Simulation summary

α-quartz SiO2(10-10) with 7.6 vicinal silanols per nm², etch step (*O)2SiF2 + HF(g) + NH3(g) → (*O)SiF3 + *OH + NH3(g) (HF breaking the Si-O back bond, with NH3 as the proton's relay; once the site has reacted with 1 HF), 1.31 nm² cell by HSE06-D3(BJ)//r2SCAN+rVV10 with a ωB97M-V cluster correction (remark: r2SCAN+rVV10 missed its lab check on barriers; a lower path may exist; a proton is already shared or passed in the adsorbed state) => Ea (from the adsorbed state) 1.10 eV
H-Si(110) surface with each top Si atom singly terminated, etch step (*Si)SiF3 + HCl(g) → *SiH + SiClF3(g) (HCl breaking the last Si-Si back bond; once the site has reacted with 2 HF), 1.25 nm² cell by RPBE//r2SCAN+rVV10 (remark: r2SCAN+rVV10 missed its lab check on barriers; a lower path may exist) => Ea (from the adsorbed state) 3.07 eV, barrier height relative to the separated reactants 3.10 eV